SrCaTi₂O₆ (space group No. 121), Bi(Ca), site fraction 1/4 / PET-OMat-S (machine-learned potential) / substitution energy E_sub: 4.77 eV
Hf₅NbC₆ (space group No. 164), W(Nb), site fraction 1/4 / PET-MAD-S 1.6 (machine-learned potential) / substitution energy E_sub: 1.56 eV
HfMoC2 (space group P-3m1), Nb substituting for Hf, 1 in 9 / MACE-MPA-0 (machine-learned potential) / substitution energy E_sub: 0.49 eV
C15 YIr2 (space group Fd-3m), Cu substituting for Ir, 1 in 16 / DFT-LDA (remark: doubtful: it includes the strain energy of another functional's geometry) / substitution energy E_sub: 0.55 eV
LuVS₄ (space group No. 141), Mo(V), site fraction 1/6 / AM05 (remark: doubtful: it includes the strain energy of another functional's geometry) / substitution energy E_sub: 1.35 eV
NaBi (space group P4/mmm), Ti substituting for Na, 1 in 16 / DFT (PBE) / substitution energy E_sub: 0.78 eV
aurostibite (AuSb₂), Pd(Au), site fraction 1/8 / MACE-MPA-0 (machine-learned potential) / substitution energy E_sub: -0.78 eV
Au₂AgSn (space group No. 187), As(Sn), site fraction 1/8 / PET-OMAD-S (machine-learned potential) / substitution energy E_sub: 0.75 eV
GeSiCSn (space group No. 186), Ga(Ge), site fraction 1/8 / MACE-MPA-0 (machine-learned potential) / substitution energy E_sub: 0.31 eV
TaNb₂C₃ (space group No. 164), W(Nb), site fraction 1/8 / optB88-vdW (remark: doubtful: it includes the strain energy of another functional's geometry) / substitution energy E_sub: 1.65 eV
MnNiF4 (space group Cmmm), Ga substituting for Ni, 1 in 4 / DFT-LDA (remark: doubtful: it includes the strain energy of another functional's geometry) / substitution energy E_sub: -1.41 eV
Ti8Si7Ge (space group P2/m), As substituting for Si (site 5 of 5), 1 in 14 / MACE-MPA-0 (machine-learned potential) (remark: doubtful) / substitution energy E_sub: 0.26 eV
CaMg3H8 (space group Immm), Au substituting for Mg (site 1 of 2), 1 in 6 / DFT (r2SCAN) / substitution energy E_sub: 2.95 eV
In3GaTe2Se2 (space group P3m1), Cd substituting for In (next to 1 In and 3 Te), 1 in 12 / r²SCAN+D3(BJ) / substitution energy E_sub: 0.82 eV
ordered Sn₀.₅Ge₀.₅O₂ (space group No. 13), Cl(O) (next to 1 Ge and 2 Sn), site fraction 1/16 / SCAN (remark: doubtful: it includes the strain energy of another functional's geometry) / substitution energy E_sub: 5.05 eV
MgCd₂S₃ (space group No. 186), In(Cd) (site 2 of 2), site fraction 1/12 / PBE+D3(BJ) (remark: doubtful: it includes the strain energy of another functional's geometry) / substitution energy E_sub: 1.03 eV